A neutral Li interstitial in α-quartz SiO2 (P3121) (27-atom cell, O-rich) was studied in MACE-MPA-0 (machine-learned potential), where its ΔEf equals -0.75 eV.